Computed values

| Crystal | Symmetry | Functional | Result |
|---|---|---|---|
| Sr2PdPtAl4 | Amm2 | r²SCAN | n(Pd 4d) per atom summed over filled states 9.4; EF-referenced center of mass of the occupied Pd 4d partial DOS -3.89 eV; n(Pt 5d) per atom summed over filled states 9.1; EF-referenced center of mass of the occupied Pt 5d partial DOS -4.03 eV; n(Al 3p) per atom summed over filled states 2.4; EF-referenced center of mass of the occupied Al 3p partial DOS -2.74 eV |
| Ba2ScSbO6 | Fm-3m | r²SCAN | n(Sb 5p) per atom summed over filled states 1.1; centroid of the occupied Sb 5p PDOS (E_VBM = 0) -4.24 eV; n(O 2p) per atom summed over filled states 5.2; centroid of the occupied O 2p PDOS (E_VBM = 0) -1.79 eV |
| KCu(SO4)2 | P-1 | r²SCAN | n(K 3p) per atom summed over filled states 6.0; centroid of the occupied K 3p PDOS (E_VBM = 0) -10.69 eV; n(Cu 3d) per atom summed over filled states 9.1; centroid of the occupied Cu 3d PDOS (E_VBM = 0) -2.37 eV; n(S 3p) per atom summed over filled states 1.2; centroid of the occupied S 3p PDOS (E_VBM = 0) -6.00 eV |
| Zr5Sn3Te | P6_3/mcm | r²SCAN | n(Zr 4d) per atom summed over filled states 3.2; EF-referenced center of mass of the occupied Zr 4d partial DOS -2.00 eV; n(Sn 5s) per atom summed over filled states 1.3; EF-referenced center of mass of the occupied Sn 5s partial DOS -7.94 eV; n(Sn 5p) per atom summed over filled states 3.0; EF-referenced center of mass of the occupied Sn 5p partial DOS -2.71 eV |
| RbPbGaF6 | P312 | r²SCAN | n(Ga 4s) per atom summed over filled states 0.4; centroid of the occupied Ga 4s PDOS (E_VBM = 0) -5.56 eV; n(Ga 4p) per atom summed over filled states 0.6; centroid of the occupied Ga 4p PDOS (E_VBM = 0) -3.85 eV; n(F 2p) per atom summed over filled states 5.6; centroid of the occupied F 2p PDOS (E_VBM = 0) -2.43 eV |
| Mn3Ge2 | R-3m | r²SCAN | n(Mn 3d) per atom summed over filled states 5.8; EF-referenced center of mass of the occupied Mn 3d partial DOS -2.61 eV; n(Ge 4s) per atom summed over filled states 1.5; EF-referenced center of mass of the occupied Ge 4s partial DOS -8.99 eV; n(Ge 4p) per atom summed over filled states 3.1; EF-referenced center of mass of the occupied Ge 4p partial DOS -3.39 eV |
| Ti2GeO6 | P42/mnm | r²SCAN | n(Ti 3d) per atom summed over filled states 1.9; centroid of the occupied Ti 3d PDOS (E_VBM = 0) -3.73 eV; n(Ge 4s) per atom summed over filled states 0.6; centroid of the occupied Ge 4s PDOS (E_VBM = 0) -8.03 eV; n(Ge 4p) per atom summed over filled states 0.9; centroid of the occupied Ge 4p PDOS (E_VBM = 0) -5.22 eV |
| Sr2Ir4ZnGa3 | P-4m2 | r²SCAN | n(Ga 4p) per atom summed over filled states 2.3; EF-referenced center of mass of the occupied Ga 4p partial DOS -3.12 eV |
| Fe3V2P6O24Te | P1 | r²SCAN+U | n(O 2p) per atom summed over filled states 5.0; centroid of the occupied O 2p PDOS (E_VBM = 0) -4.95 eV; n(Te 5s) per atom summed over filled states 1.7; centroid of the occupied Te 5s PDOS (E_VBM = 0) -10.13 eV; n(Te 5p) per atom summed over filled states 1.7; centroid of the occupied Te 5p PDOS (E_VBM = 0) -7.56 eV |
| ordered Cs0.6Li0.4Br | Imm2 | r²SCAN+rVV10 | n(Cs 5p) per atom summed over filled states 6.0; centroid of the occupied Cs 5p PDOS (E_VBM = 0) -6.81 eV; n(Br 4p) per atom summed over filled states 5.8; centroid of the occupied Br 4p PDOS (E_VBM = 0) -0.95 eV |
| Cr3MnRh12 | P4/mmm | r²SCAN | n(Cr 3d) per atom summed over filled states 4.9; EF-referenced center of mass of the occupied Cr 3d partial DOS -2.40 eV; n(Mn 3d) per atom summed over filled states 5.5; EF-referenced center of mass of the occupied Mn 3d partial DOS -3.19 eV; n(Rh 4d) per atom summed over filled states 8.2; EF-referenced center of mass of the occupied Rh 4d partial DOS -3.01 eV |
| ScMnGa5 | P4/mmm | r²SCAN | n(Sc 3d) per atom summed over filled states 2.1; EF-referenced center of mass of the occupied Sc 3d partial DOS -2.32 eV; n(Mn 3d) per atom summed over filled states 5.8; EF-referenced center of mass of the occupied Mn 3d partial DOS -2.40 eV; n(Ga 4s) per atom summed over filled states 1.1; EF-referenced center of mass of the occupied Ga 4s partial DOS -6.55 eV |
| Li3Ni3Sn2 | R3m | r²SCAN | n(Ni 3d) per atom summed over filled states 9.0; EF-referenced center of mass of the occupied Ni 3d partial DOS -1.74 eV; n(Sn 5s) per atom summed over filled states 1.5; EF-referenced center of mass of the occupied Sn 5s partial DOS -8.17 eV; n(Sn 5p) per atom summed over filled states 3.5; EF-referenced center of mass of the occupied Sn 5p partial DOS -3.27 eV |
| NaTl2AlBr6 | P-3m1 | r²SCAN+rVV10 | n(Tl 6s) per atom summed over filled states 2.0; centroid of the occupied Tl 6s PDOS (E_VBM = 0) -3.39 eV; n(Tl 6p) per atom summed over filled states 0.7; n(Al 3p) per atom summed over filled states 1.7; n(Br 4p) per atom summed over filled states 5.4; centroid of the occupied Br 4p PDOS (E_VBM = 0) -1.50 eV |
| CdZnAsBr | R3m | r²SCAN+rVV10 | n(As 4p) per atom summed over filled states 4.5; EF-referenced center of mass of the occupied As 4p partial DOS -2.58 eV; n(Br 4p) per atom summed over filled states 5.6; EF-referenced center of mass of the occupied Br 4p partial DOS -4.76 eV |
| C4H8Br2CdO4Pb2 | P-1 | r²SCAN+rVV10 | n(Pb 6s) per atom summed over filled states 1.9; centroid of the occupied Pb 6s PDOS (E_VBM = 0) -5.71 eV; n(Pb 6p) per atom summed over filled states 1.0; centroid of the occupied Pb 6p PDOS (E_VBM = 0) -2.60 eV; n(Cd 4d) per atom summed over filled states 10; centroid of the occupied Cd 4d PDOS (E_VBM = 0) -6.90 eV |